Simulation summary

the aqueous conversion of [Bi(C2H8NO)(OH)(H2O)5]³⁺ (distorted pentagonal bipyramidal, singlet, ligand bound by 1 alcohol OH, protonated at amine N and coordinated alcohol O) to [Bi(C2H8NO)(OH)(H2O)4]³⁺ (pentagonal pyramidal, singlet, ligand bound by 1 alcohol OH, protonated at amine N and coordinated alcohol O), balanced by liquid water; ligand, in any protonation state: ethanolamine; ωB97M-V/SMD//B3LYP-D4 with no outer waters (remark: not checked against measurements); standard Gibbs free energy change at 25 °C -6.9 kJ mol⁻¹
neutral Sr atom interacting with a neutral Cs atom in vacuum, lowest electronic state found, unrestricted calculation; scalar-relativistic r2SCAN; S² expectation value at an internuclear distance of 0.8 Å 0.76; S² expectation value at an internuclear distance of 0.9 Å 0.76; S² expectation value at an internuclear distance of 1 Å 0.76; S² expectation value at an internuclear distance of 1.1 Å 0.76; S² expectation value at an internuclear distance of 1.2 Å 0.76; S² expectation value at an internuclear distance of 1.3 Å 0.82
MgPt₅As [P4/mmm], r2SCAN-optimized geometry; r2SCAN+SOC + Boltzmann transport with a constant mean free path (remark: the same calculation in r2SCAN missed its lab check); apparent Hall density at T = 295 K based on the magnitude of the average R_H 1.28 ×10²² cm⁻³; μ_H/λ at 295 K (mean free path λ in nm) 2.74 cm²/Vs
SiI₄* dissociation to SiI₃* + I* over Si-terminated TiSi(210) (lattice constants b < c < a); rev-vdW-DF2 (remark: this method missed its lab check; it probably has a faster way to split); TS energy vs. gas-phase reactant -2.85 eV
C₉H₈NO⁺ = C₉H₇NO + H⁺ in aqueous solution, ligand, in any protonation state: 8-hydroxyquinolinate; ωB97M-V/SMD//B3LYP-D4 with no outer waters and a literature proton hydration energy (remark: this method missed its lab check; the method's mean absolute error on like measurements is 3.0 log units); pK_a at 25 °C 1.4; standard reaction free energy ΔG° at 25 °C 8.1 kJ mol⁻¹
a-SiO₂ with an OH site density of 4.1 sites/nm², acetic acid adsorbed, 1.45 nm² supercell; r2SCAN+rVV10 (remark: one patch of a glass that a learned potential made; the slab has a lower form); shift in the slab cell's dipole moment caused by adsorption (positive end towards vacuum counted as positive) -0.17 e Å; ZPE correction to E_ads 0.08 eV; harmonic adsorption entropy at 250 °C and 1 bar -182 J/(mol K)
gaseous SeH(SiMe3); PBE0-D3(BJ); molecular dipole 1.89 D; E(HOMO) -6.64 eV; theoretical frontier orbital energy gap 6.22 eV; E_ZPVE 312.6 kJ mol⁻¹; standard entropy S° at 298 K 398 J/(mol K); ω of the strongest IR band (harmonic) 863 1/cm
dissociative electron attachment to gas-phase TaF₃(OH) forming OH⁻ and TaF₃; CCSD(T)//ωB97X-D3(BJ) (remark: not checked against measurements); thermodynamic threshold energy at 0 K 2.86 eV
AlN, carbon at an interstitial site, q = -2, defect density 1×10²⁰ cm⁻³, without phonon-carrier scattering, orientational average; r2SCAN + T-matrix and Boltzmann transport (remark: this method missed its lab check on dopants that give free carriers; the defect's scattering is probably a little low); k_L (T = 300 K, boundary scattering length 20 nm) 26.3 W/(m K); k_L (T = 300 K, boundary scattering length 100 nm) 51.6 W/(m K); k_L (T = 300 K, boundary scattering length 1000 nm) 85.4 W/(m K)
chlorinated rutile TiO2(110), with 2.6 terminal Cl and 2.6 bridging Cl per nm²; HSE06 ΔSCF on r2SCAN+rVV10 geometries (remark: its lab check passed, but had no case like this; the substrate's Ti line converged slowly; its calibration, in a metal, may not carry over); vacuum-referenced Ti 2p3/2 XPS binding energy of the interior component at a depth of roughly 6 Å (calibrated to a single measured peak) 464.74 eV
orthorhombic Pca2_1 ZrO₂ doped with Ge on 3.12% of the cation sites, with uncompensated vacancies on 3.12% of the O sites, stress-free, one Zr₃₁GeO₆₂ SQS, monodomain, 1 = long axis, 3 = polarization direction with fluorite as the nonpolar reference; LDA (remark: not checked against measurements); piezoelectric stress coefficient e33 -1.87 C/m2; piezoelectric stress coefficient e31 -1.20 C/m2; piezoelectric stress coefficient e32 -1.96 C/m2; piezoelectric stress coefficient e15 -0.16 C/m2; piezoelectric stress coefficient e24 0.75 C/m2
clean Ru(0001), surface Ru atom (bonded to 9 Ru, and to Cl of the adsorbate; level with the adsorbate-free surface's top heavy atom; one of 7 alike) beside the adsorbed product of the step WCl4* → WCl3* + Cl* (earlier: WCl5 dissociates at its bond to Cl), adsorbed at an areal density of 0.99/nm²; r2SCAN on r2SCAN+rVV10 geometries (remark: the product may have lower forms); Ru Bader charge (ground state) 0.08 e; Bader charge of Ru with the core hole (hole charge included) -0.20 e; spread of the Ru 3d5/2 initial-state shifts across like atoms (highest minus lowest) 0.13 eV
unsupported 8-cation-layer (101) slab cleaved from ferroelectric o-HfO₂ (Pca21), P ∥ c, 3 × (O → NH) per face, 36 Å² cell; one-shot HSE06 on r2SCAN+rVV10 orbitals and geometries (remark: not checked against measurements; it may have no barrier to the lower form; sensitive to the arrangement of H; only metastable); change in ionization potential relative to the bare film (from the bulk VBM, averaged over both surfaces) -0.88 eV
w-GaN:In with In at 8.33% of cation sites, (0001) film, equibiaxial strain +2%, one SQS realization (Ga₄₄In₄N₄₈), single polarization domain; LDA (remark: not checked against measurements); stiffness coefficient C11 316 GPa; stiffness coefficient C12 106 GPa; stiffness coefficient C13 92 GPa; stiffness coefficient C33 347 GPa; stiffness coefficient C44 93 GPa
polar orthorhombic HfO₂ whose cation sites are 12.5% Gd and 6.25% Ge, with 3.12% of the O sites vacant to compensate, no applied stress, one SQS realization with cell contents Hf₂₆Gd₄Ge₂O₆₂; r2SCAN+rVV10 (remark: not checked against measurements); a-axis lattice parameter 5.237 angstrom; unit-cell dimension along the b axis 5.083 angstrom; cell length c 5.100 angstrom
neutral K atom interacting with a neutral V atom in vacuum, collision treated classically, repulsive wall only, lowest state found, as a function of relative translational energy; scalar-relativistic MP2 (remark: not checked against measurements; less sure, as one determinant describes the pair poorly); MTCS at 100 eV 3.32 Å²; MTCS at 300 eV 1.90 Å²; MTCS at 1000 eV 0.956 Å²; MTCS at 3000 eV 0.441 Å²
bare C54-TiSi2(001), inhibitor layer of butanethiol (bound by BuSH → C4H9S* + H*), 1.57 nm² cell; r2SCAN+rVV10 (remark: this method missed its lab check on layers' densities and losses; the slab has a lower form); number of molecules per unit area at saturation (until sites run out or further molecules gain over 1.4 eV less than the first) 5.1 molecules per nm²
CH3N(CH)CH2 adsorbed on Al-terminated RuAl(100); rev-vdW-DF2; d(C_ads–Al_surf), shortest 1.95 angstrom; d(C_ads–Ru_surf), shortest 2.38 angstrom; d(N_ads–Al_surf), shortest 2.06 angstrom; max. C-N bond length (adsorbate) 1.50 angstrom
α-SnO, bismuth on the tin site; HSE06 + a hydrogenic model with r2SCAN's band mass (remark: an unsure finite-size correction; spin-orbit coupling matters here, and is left out; this method missed its lab check); ε(+1/0) − E_v 0.33 eV; E_c − ε(+1/0) 0.01 eV
decomposition of surface-bound CH₂C(CH)O to surface-bound CH₂C(C)O and hydrogen adatom on Rh(111); rev-vdW-DF2; TS C···H distance (bond cleavage) 1.55 angstrom; absolute value of the transition-state imaginary frequency, frozen slab 688 1/cm; q_Bader(ads) at the TS -0.43 e; zero-point energy correction to the forward activation energy -0.15 eV
a 3-layer stack of MoS2 in AbA BcB CaC stacking, sites lettered from the bottom, anions in capitals; rev-vdW-DF2 (remark: not checked against measurements); vdW gap d_vdW between layers 1 and 2 from the bottom (atomic plane to atomic plane) 3.017 angstrom; vdW gap d_vdW between layers 2 and 3 from the bottom (atomic plane to atomic plane) 3.017 angstrom
gas-phase reaction AlH2I → AlI + H2; RPBE//PBE0-D3(BJ) (remark: the same calculation in ωB97M-V missed its lab check on main-group barriers); activation enthalpy ΔH‡ at 298 K, one step 260.5 kJ mol⁻¹
reduced-density amorphous InGaZnO₄ (ρ = 5.53 g cm⁻³), O atom (bonded to 3 Ga; 2.76 Å from the defect) at an O vacancy holding one H (charge -1; as H on metal; the missing O was bonded to 1 In and 2 Ga; nearest metals Ga at 1.6 Å, In at 2.3 Å, Ga at 2.6 Å, Zn at 3.5 Å and Ga at 3.5 Å); r2SCAN (remark: not checked against measurements; a learned potential made the glass; metals trap two of the electrons, and in HSE06 such forms are almost never as stable as charge +1; includes a lasting rearrangement of the glass; without the cell's charged background, about 0.2 eV higher per unit of positive charge; with the core hole its sign may differ); initial-state oxygen 1s core-electron binding energy minus its mean value in the film without defects 0.76 eV; defect-induced initial-state shift in the O 1s binding energy of the same atom 0.00 eV
Re on W's site in free-standing monolayer WSe2 (2H) under 2% biaxial tension; r2SCAN+rVV10; most stable charge state for E_F at midgap 1 e
4H-SiC, interstitial nickel (Niᵢ) diffusion, path: the lowest for long-range travel within one plane, charge 0; PBEsol (remark: not checked against measurements); diffusion barrier 1.82 eV; migration volume (positive if pressure raises the barrier) 4.7 Å^3; rate of change of the diffusion barrier with equibiaxial tensile strain in the (001) plane -46 meV/%; min. dE_m/dε over orientations (uniaxial stress ∥ [100], tensile ε > 0) -65 meV/%; upper limit over orientations of the slope of hopping barrier versus tensile strain, uniaxial loading along [100] 6 meV/%
Rh(111)/w-ZnO(0001)/Rh(111) capacitor in short circuit, film thickness 8 cation planes, face-centered cubic rhodium strained in-plane to match the film, atomically sharp interfaces, single-domain state; r2SCAN+rVV10 (remark: not checked against measurements; carriers spilled into the film in r2SCAN+rVV10, so barriers and fields reflect a pinned band edge, not the interface); out-of-plane polarization ratio P_mid-film/P_bulk 102 %
an interstitial N2 molecule in amorphous Ga2O3, at a site beside a void where it rests at charge 0 as an N2 molecule, with N bonded to no metal, and N bonded to no metal, Fermi level at the conduction band minimum, against N2 gas; r2SCAN (remark: a learned potential made the glass; not checked against measurements; without dispersion; one site in one model); formation energy in charge state 0 1.17 eV
Si-terminated bare CoSi₂(111) surface (outermost trilayer Si-Co-Si), reacted HBr (split into Br (on Co and Si) and H (on Co)), adsorbed at an areal density of 0.91/nm²; r2SCAN on r2SCAN+rVV10 geometries (remark: other products may be lower); electron work function (EWF) with adsorbate 5.11 eV
single F impurity on a subsurface Ni site 4.0 Å deep in ferromagnetic Ni(111); r2SCAN+rVV10 on rescaled rev-vdW-DF2 geometries (remark: the same calculation in rev-vdW-DF2 missed its lab check on pure metals); energy to replace nickel with fluorine, using ferromagnetic solid nickel and gas-phase HF minus ½ H₂ as reservoirs 3.05 eV
substitutional W on an Ga site with added H near the amorphous Al₂O₃/amorphous InGaZnO₄ interface, at a depth of 6.7 Å in amorphous InGaZnO₄ from interface 1; HISS (remark: one site in one model; includes a wider rearrangement of the stack; not checked against measurements); passivation reaction energy at the midgap Fermi level of amorphous InGaZnO₄, chemical potential set by H₂ molecules (negative if exothermic) -1.87 eV
SiH₃⁺ + Ga + 2e⁻ fragmentation channel of gas-phase Ga(SiH₃) under electron ionization; B2GP-PLYP-D3(BJ)//ωB97X-D3(BJ) (remark: not checked against measurements); thermodynamic threshold energy at 0 K 10.28 eV
wurtzite Al0.75Sc0.25N with Y on 8.33% of the cation sites, (0001) film at +2% biaxial strain, one quasi-random Al32Sc12Y4N48 cell, single domain; LDA (remark: not checked against measurements); piezoelectric stress coefficient e33 3.30 C/m2; piezoelectric stress coefficient e31 -0.80 C/m2; piezoelectric stress coefficient e15 -0.19 C/m2; e31,f piezoelectric coefficient of a substrate-clamped film -3.41 C/m2